Computed values

MoSnSe4 (Imm2) by MS0 -> calculated band gap 0.0 eV
NaLiZnTe2 (P3m1), +3% (0001) biaxial strain, out-of-plane dimension fixed by mTASK -> direction-averaged hole mass m_h (harmonic mean) 0.586 m_e
Ni2CoGaO6 (R3), +3% biaxial strain in the (0001) plane by HSE -> maximum site-projected spin moment 1.641 Bohr magnetons
Hf2IrGe2 (P4/mbm) by r²SCAN -> density 13.56 g/cc, mean nearest-neighbor separation 2.575 angstrom, lattice constant a 6.376 angstrom, lattice parameter c 4.186 angstrom, mean bond length between the Hf site and its 15 nearest neighbours 3.068 angstrom
Ta7Cr (Pmmm) by MACE-MPA-0 (machine-learned potential) -> cell volume per atom 17 Å^3/atom
TaMo6 (Fmmm) by DFT-LDA -> electronic DOS in a window of about ±0.2 eV centered on the Fermi energy 0.528 states/eV per atom
YTaGe (P4/nmm) by HISS -> cell volume per atom 21 Å^3/atom
BaAgPO4 (P-42c) by OFR2 -> calculated band gap 2.3 eV
Ni3Co (P63/mmc) by r²SCAN -> cell volume per atom 11 Å^3/atom
ZnSbAs (P3m1) by DFT-LDA -> cell volume per atom 21 Å^3/atom
Zr4Se3Te5, sheet by r²SCAN+rVV10 -> E_vac − E_CBM 4.9 eV
CrAg3 (I4/mmm) by HSE -> electronic DOS in a window of about ±0.4 eV centered on the Fermi energy 0.262 states/eV per atom, VRH shear modulus G 20.60 GPa, polycrystalline Young's modulus (Hill) 57.11 GPa, maximum site-projected spin moment 4.262 Bohr magnetons, Poisson's ratio from the Hill-averaged bulk and shear moduli 0.386, longitudinal sound speed in the polycrystalline material 3.533 km s⁻¹
Sc2OsAg (P4/mmm) by SevenNet-0 (machine-learned potential) -> E_f -0.4 eV/atom
Mo4AlSn (I422) by MACE-MPA-0 (machine-learned potential) -> elastic stiffness c44 36.37 GPa, Poisson's ratio from the Hill-averaged bulk and shear moduli 0.418
TaCrIr6 (P4/mmm) by OFR2 -> cell volume per atom 14 Å^3/atom
Co2Pt3Cu2 (R3m) by PET-OMat-S (machine-learned potential) -> K_0 187 GPa
Ge2SiN4 (I-42d), +1% strain applied along the [001] axis by TASK -> calculated minimum direct band gap 4.110 eV
BaAl2Fe2O7 (P63/m), under 4.5 GPa by HSE -> VRH shear modulus G 76.78 GPa, polycrystalline Young's modulus (Hill) 200.4 GPa, elastic stiffness c11 269.3 GPa, elastic stiffness c12 134.9 GPa, elastic stiffness c13 102.8 GPa, elastic stiffness c33 324.7 GPa
CoPd2 (C2/m), spins alternating (010) planes by PBEsol+SOC (remark: doubtful: it includes the strain energy of another functional's geometry) -> total energy with respect to the ferromagnetically initialised solution 199.2 meV per Co atom
Ga2O3 (Pnma) by HSE -> calculated band gap 3.4 eV; vs lab value: Ga2O3 (C2/m): band gap = 4.85 eV (300 K)
Cs2MnF5 (P4/mmm) by r²SCAN (remark: not the ground state) -> maximum site-projected spin moment 3.297 Bohr magnetons
GdCuSi (P63/mmc), -1.5% biaxial strain in the (10-10) plane by r²SCAN -> magnetic moment per atom 2.4 μ_B/atom; vs lab value: unstrained GdCuSi (AlB2 type, P6/mmm): saturation moment per atom = 2.3 μB
Y4Hf3Zr3O18 (Cm), at 2.5 GPa by DD-r²SCANH -> calculated minimum direct band gap 5.332 eV
CaCu2Al (R-3m) by HSE -> electronic DOS in a window of about ±0.2 eV centered on the Fermi energy 0.352 states/eV per atom, ⟨v_F⟩ 8.932 10⁵ m/s, VRH shear modulus G 32.48 GPa, polycrystalline Young's modulus (Hill) 81.48 GPa, elastic stiffness c11 147.9 GPa, elastic stiffness c12 45.47 GPa
Cd5MgSe4Te2 (P3m1), +1.6% strain applied along the [11-20] axis by r²SCAN -> ΔE vs. the undeformed cell 0.906 meV per atom, uniaxial stress (tension positive) 0.648 GPa
Ga4BAs2Sb3 (Imm2) by r²SCAN -> effective mass of electrons 0.05 m_e
GeSi8C (R3m) by r²SCAN -> cell volume per atom 18 Å^3/atom
V2Pt2Se5Te3 (P3m1), magnetic ordering: ferromagnetic by rev-vdW-DF2 -> magnetic moment per atom 0.2 μ_B/atom
MgGa2S4 (R3m) by GGA-PBEsol -> E_f -0.8 eV/atom
Sc2Ti2MoAl3 (I-4m2) by PET-OMat-S (machine-learned potential) -> K_0 104 GPa
HfZr2N (Cmmm) by mBEEF -> E_f -1.0 eV/atom
ErP (Fm-3m), (110) in-plane biaxial strain of +3.6% by WC (remark: not the ground state) -> calculated band gap 0.0 eV